crystal; space group; case; method; remark; result
MgxMn1−xCuSb (x = 0.25); F-43m; random mixed crystal; DFT (r2SCAN); -; average sphere-integrated spin moment magnitude per Mn atom 4.20 μB
beta-Ga2O3; -; F_{O}-O_{i}; hybrid DFT (HSE06); F_O–O_i(-1) has rearranged away from the named sites; "pair binding energy (isolated defects minus complex) for E_F = E_v + E_g/2 0.45 eV; pair binding energy (isolated defects minus complex) for n-type limit, E_F = E_c 2.85 eV"
Ta3LaO9 (100); C2/m; terminated by a half layer of O, with 2 O and Ta beneath, from the bulk band edges; DFT (r2SCAN); -; VBM depth below vacuum 7.19 eV
W2Se3S; P-6m2; (0001) surface, ending in Se over W, Se, Se, W, Se and Se, from the bulk band edges; hybrid DFT (HSE06); -; VBM depth below vacuum 5.25 eV
Ba2Si3O8 (001); P2_1; O-terminated, with Ba beneath; DFT (r2SCAN); -; O surface-atom displacement along the outward normal, referenced to the slab center -0.13 Å
GaNa3S3 (10-2); P2_1/c; Na-terminated, with Na and 2 S beneath; DFT (r2SCAN); -; surface energy 0.38 J m-2
V0.75Ti0.25O2; C2/m; random alloy; r2SCAN+U; -; E_f -2.66 eV/atom
SnP2O7 (001); P-1; O-terminated, with PO beneath; DFT (r2SCAN); -; computed surface gap 4.18 eV
NiPSe3 (131); C2/m; P-terminated, with Ni2Se6 beneath; r2SCAN+rVV10; -; "energy of occupied surface states above the valence band maximum 0.13 eV; energy of the lowest unoccupied surface state below the CBM 0.61 eV; directionally averaged tensile surface stress 1.0 N/m"
Sc2GeTe; P6_3/mmc; point defect V_{Ge}^{×}, germanium-rich environment; DFT (r2SCAN); -; formation energy E_f 2.46 eV
SrBa2SeO6; Fm-3m; point defect N_{O}; r2SCAN with HSE06 band edges; further charges may be stable; "number of unpaired electrons in the +2 charge state 1; number of unpaired electrons in the 0 charge state 1; number of unpaired electrons in the -1 charge state 0.00"
CaLaFeSbO6; P1; (100) surface, ending in 2 O over O, from the bulk band edges; r2SCAN+U; -; VBM depth below vacuum 4.56 eV
Al2CaBa2As4; C2/m; point defect Si_{Al}; hybrid DFT (HSE06); -; "(+/0) CTL above the VBM 0.82 eV; donor ionization energy (+/0) 0.01 eV"
α-quartz SiO2; -; As_{Si}-Mg_{Si}; DFT (r2SCAN); the host may rearrange around As_Si–Mg_Si(+1); (+/0) CTL above the VBM 0.39 eV
beta-CuI (0001); P-3m1; I-terminated, with Cu beneath; r2SCAN+rVV10; -; I surface-atom displacement along the outward normal, referenced to the slab center 0.01 Å
ordered Mg0.5Zn0.5Te; P-4m2; point defect F_{Te}, under the most favorable growth conditions for the defect; r2SCAN+rVV10 with HSE06 band edges; -; defect formation energy E^f for a mid-gap Fermi level 1.57 eV
BaAs2 (001); Pc; BaAs-terminated, with As beneath and, on the other side, Ba-terminated, with BaAs beneath; r2SCAN+rVV10; -; "γ_avg 0.65 J m-2; directionally averaged mean tensile surface stress f 0.6 N/m"
AcSF; P4/nmm; point defect V_{Ac}; r2SCAN with HSE06 band edges; further charges may be stable; "ZPL energy for electron capture by the -2 charge state 1.49 eV; structural relaxation energy after a defect of charge -2 captures an electron 0.85 eV; average phonon energy for electron capture in charge state -2 25 meV; lower-bound estimate of the Huang–Rhys parameter S for electron trapping in charge state -2 34.1; classical electron capture barrier for charge state -2 0.12 eV; PL peak position for radiative electron capture by the -2 charge state 0.63 eV"
NbTa3Ti (010); C2/m; NbTa3Ti-terminated, with NbTa3Ti beneath; DFT (r2SCAN); -; directionally averaged tensile surface stress 2.1 N/m
CsCl-type SrS (211); -; SrS-terminated, with SrS beneath; DFT (r2SCAN); -; surface energy 0.51 J m-2
IrRhLaGe2 (101); P4/nmm; terminated by a half layer of La, with RhGe beneath; DFT (r2SCAN); -; surface energy 1.39 J m-2
RuNbB; Pmma; point defect V_{B}^{×}, Wyckoff 2e, x = 0.25, y = 0, z = 0.55, boron-rich growth conditions; DFT (r2SCAN); -; formation energy E_f 1.10 eV
MgBi2Se4; R-3m; point defect Li_{Mg}; DD-RSH-CAM; -; "acceptor ionization energy (0/-) 0.00 eV; (0/-) CTL below the CBM 1.21 eV"
Cd4Te3Se; P-43m; (100) surface, ending in half a plane of Cd over TeSe and, on the other side, ending in half a plane of Cd over 2 Te; r2SCAN+rVV10; -; "γ_avg 0.46 J m-2; directionally averaged mean tensile surface stress f 0.1 N/m"